At the PET-OMat-S (machine-learned potential) level, Pd2GeSi (Pmc21) shows a volume of 15.9 Å³ per atom.
At the DFT-LDA level, delta-MoN (P6$_{3}$mc) ((0001)-plane biaxial strain: -2%) shows a density of electronic states g(E) within roughly 0.4 eV on either side of the Fermi level of 0.416 states/eV per atom and an avg. in-plane stress (+ = tension) of -14.55 GPa.